Calculated properties

RhZn2Al6 (space group P-62m), (10-10) surface, 18.4 Å film by r²SCAN => surface formation energy 0.9 J/m2
SnV2HfS8 (space group Pm) by HSE06+D3(BJ) => net spin moment 0.2 μB/atom
AmP (space group Fm-3m) by HISS => theoretical bandgap 0.0 eV
Pt2La2SiGe3 (space group Amm2) by r²SCAN => atomic volume 21 Å³/atom
AgCu5 (space group Cmmm) by HISS => average DOS within approximately ±0.2 eV of the Fermi level 0.228 states/eV per atom
scheelite-type MoSrO4 (space group I41/a), Cd substituting for Mo, substitution level 1/4 by HLE17 => net spin magnetic moment per cell 4 μB, maximum local spin moment 0.775 μB
Rh2Cr (space group P63/mmc) by PBEsol+DMFT => largest long-lived d-shell local moment in the paramagnetic state 0.312 μB, largest instantaneous d-shell magnetic moment 2.075 μB, quasiparticle mass enhancement factor m*/mb 1.266
Zn2MgS3 (space group Pmn21), Sb substituting for S (next to 1 Mg and 3 Zn), substitution level 1/12 by vdW-DF-cx+U (remark: doubtful) => net spin magnetic moment per cell 0.335 μB, maximum local spin moment 0.084 μB